Computed values

At the GGA-PBEsol level, MgZnO2 (P3m1) (-3% biaxial strain in the (0001) plane) shows a strain energy E_s of 14.75 meV atom⁻¹ and an average in-plane stress (σ_xx + σ_yy)/2 (tensile > 0) of -6.732 GPa. According to MACE-MPA-0 (machine-learned potential), TaW2Mo (P2/m, monoclinic) (+2.25% biaxial strain in the (001) plane, other dimensions held) has a strain energy E_s of 33.64 meV atom⁻¹ and an average in-plane stress (σ_xx + σ_yy)/2 (tensile > 0) of 13.47 GPa. According to PET-OMat-S (machine-learned potential), Zr2MoRu3Si3 (Amm2, orthorhombic) (+1% uniaxial strain along [100]) has a strain energy E_s of 0.756 meV atom⁻¹ and a uniaxial tensile stress (negative in compression) of 1.542 GPa. According to MACE-MPA-0 (machine-learned potential), L12 PdPt3 (+2.4% shear strain between [110] and [001]) has a strain energy E_s of 2.228 meV atom⁻¹ and a shear stress σ_s of 1.918 GPa. At the rigid-ion Morse (force field) level, GeSi3O8 (C2/m, monoclinic) (-1.5% biaxial strain in the (100) plane) shows a strain energy E_s of 7.415 meV atom⁻¹ and an average in-plane stress (σ_xx + σ_yy)/2 (tensile > 0) of -9.337 GPa. At the PET-OMAD-S (machine-learned potential) level, ZrPtSi (P4222, tetragonal) (+1% uniaxial strain along [100], other dimensions held) shows a strain energy E_s of 0.946 meV atom⁻¹ and a uniaxial tensile stress (negative in compression) of 1.632 GPa. According to GGA-PBEsol, wurtzite cadmium oxide (+1% biaxial strain in the (11-20) plane) has a strain energy E_s of 0.680 meV atom⁻¹ and an average in-plane stress (σ_xx + σ_yy)/2 (tensile > 0) of 0.768 GPa. At the GGA-PBE level, tetragonal barium peroxide (+0.8% biaxial strain in the (100) plane) shows a strain energy E_s of 0.849 meV atom⁻¹ and an average in-plane stress (σ_xx + σ_yy)/2 (tensile > 0) of 0.954 GPa. According to r²SCAN, InGaSeTe (Ima2, orthorhombic) (+1.5% biaxial strain in the (001) plane) has a strain energy E_s of 2.031 meV atom⁻¹ and an average in-plane stress (σ_xx + σ_yy)/2 (tensile > 0) of 0.778 GPa. According to GGA-PBEsol, GaInPSb (R3m, rhombohedral) (+1.6% uniaxial strain along [0001]) has a strain energy E_s of 2.110 meV atom⁻¹ and a uniaxial tensile stress (negative in compression) of 1.631 GPa. According to EAM (force field), Co3Ag (Pmmm, orthorhombic) (-1.5% biaxial strain in the (001) plane) has a strain energy E_s of 3.294 meV atom⁻¹ and an average in-plane stress (σ_xx + σ_yy)/2 (tensile > 0) of -2.713 GPa. According to MACE-MPA-0 (machine-learned potential), Co3Pt2Cu3 (P-4m2, tetragonal) (+2.25% uniaxial strain along [001]) has a strain energy E_s of 2.420 meV atom⁻¹ and a uniaxial tensile stress (negative in compression) of 2.799 GPa. According to SevenNet-l3i5 (machine-learned potential), Y2Mn2O7 (Fd-3m, cubic) (+1.5% biaxial strain in the (001) plane, other dimensions held) has a strain energy E_s of 6.719 meV atom⁻¹ and an average in-plane stress (σ_xx + σ_yy)/2 (tensile > 0) of 6.046 GPa. At the Tersoff (force field) level, SiGe (P-6m2) (+0.8% biaxial strain in the (10-10) plane) shows a strain energy E_s of 1.538 meV atom⁻¹ and an average in-plane stress (σ_xx + σ_yy)/2 (tensile > 0) of 1.431 GPa. According to SevenNet-l3i5 (machine-learned potential), hcp cobalt (-4.5% biaxial strain in the (0001) plane, other dimensions held) has a strain energy E_s of 32.89 meV atom⁻¹ and an average in-plane stress (σ_xx + σ_yy)/2 (tensile > 0) of -17.33 GPa. According to PET-OMat-S (machine-learned potential), TiNbCo4 (R-3m, rhombohedral) (+1.5% shear strain between [1-100] and [0001]) has a strain energy E_s of 0.851 meV atom⁻¹ and a shear stress σ_s of 1.438 GPa. According to GGA-PBEsol, CdZnTe2 (P-4m2, tetragonal) (-1% uniaxial strain along [100]) has a strain energy E_s of 0.554 meV atom⁻¹ and a uniaxial tensile stress (negative in compression) of -0.510 GPa. According to B3LYP+D3(BJ), HfSiO4 (P21) (-3% biaxial strain in the (001) plane) (remark: doubtful: it includes the strain energy of another functional's geometry) has a strain energy E_s of -5.067 meV atom⁻¹. According to PBE+D3(BJ), tetradymite-type Sb2SeTe2 (R-3m, rhombohedral) (-0.8% biaxial strain in the (0001) plane) has a strain energy E_s of 0.973 meV atom⁻¹ and an average in-plane stress (σ_xx + σ_yy)/2 (tensile > 0) of -0.648 GPa. According to r²SCAN, Ga6AlSb7 (Imm2, orthorhombic) (+1% biaxial strain in the (001) plane, other dimensions held) has a strain energy E_s of 2.051 meV atom⁻¹ and an average in-plane stress (σ_xx + σ_yy)/2 (tensile > 0) of 1.190 GPa. According to DFT-LDA, CuZn3Sn2 (Pmm2, orthorhombic) (+0.5% biaxial strain in the (100) plane) (remark: doubtful) has a strain energy E_s of 0.458 meV atom⁻¹. At the GGA-PBE level, Pb4S2SeTe (R3m, rhombohedral) (-2% biaxial strain in the (0001) plane) shows a strain energy E_s of 5.529 meV atom⁻¹ and an average in-plane stress (σ_xx + σ_yy)/2 (tensile > 0) of -1.492 GPa. According to GGA-PBEsol, BaPbTi2O6 (P4/mmm, tetragonal) (+1% biaxial strain in the (110) plane) has a strain energy E_s of 2.609 meV atom⁻¹ and an average in-plane stress (σ_xx + σ_yy)/2 (tensile > 0) of 3.586 GPa. At the PET-OMAD-S (machine-learned potential) level, Li2HfO3 (C2/m) (+3% biaxial strain in the (001) plane) shows a strain energy E_s of 17.71 meV atom⁻¹ and an average in-plane stress (σ_xx + σ_yy)/2 (tensile > 0) of 8.425 GPa. According to GFN1-xTB (tight binding), WTiSSe3 (P3m1, trigonal) (-4.5% biaxial strain in the (0001) plane, other dimensions held) has a strain energy E_s of 42.34 meV atom⁻¹ and an average in-plane stress (σ_xx + σ_yy)/2 (tensile > 0) of -9.068 GPa. According to SevenNet-0+D3(BJ) (machine-learned potential), Bi4Sb2Te5Se (P3m1) (+3% biaxial strain in the (0001) plane) has a strain energy E_s of 6.972 meV atom⁻¹ and an average in-plane stress (σ_xx + σ_yy)/2 (tensile > 0) of 1.130 GPa. At the Tersoff (force field) level, Ge9Si (R3m, rhombohedral) (+2% uniaxial strain along [11-20]) shows a strain energy E_s of 3.913 meV atom⁻¹ and a uniaxial tensile stress (negative in compression) of 2.801 GPa. According to SevenNet-0 (machine-learned potential), spinel ZnCr2Se4 (-2.4% uniaxial strain along [111]) has a strain energy E_s of 2.629 meV atom⁻¹ and a uniaxial tensile stress (negative in compression) of -1.619 GPa. According to GGA-PBE, SiCO4 (P21) (+1.6% biaxial strain in the (010) plane) has a strain energy E_s of 2.625 meV atom⁻¹ and an average in-plane stress (σ_xx + σ_yy)/2 (tensile > 0) of 2.576 GPa. According to PET-OMat-S (machine-learned potential), nickel monoboride (P63/mmc, hexagonal) (+3% biaxial strain in the (0001) plane, other dimensions held) has a strain energy E_s of 22.59 meV atom⁻¹ and an average in-plane stress (σ_xx + σ_yy)/2 (tensile > 0) of 13.02 GPa. According to MACE-MPA-0 (machine-learned potential), wüstite (iron(II) oxide) (+0.8% biaxial strain in the (111) plane) has a strain energy E_s of 1.149 meV atom⁻¹ and an average in-plane stress (σ_xx + σ_yy)/2 (tensile > 0) of 2.096 GPa. According to PET-OMat-S (machine-learned potential), HfCoNiSi2 (I-4m2) (+1.2% biaxial strain in the (110) plane) has a strain energy E_s of 4.008 meV atom⁻¹ and an average in-plane stress (σ_xx + σ_yy)/2 (tensile > 0) of 3.983 GPa.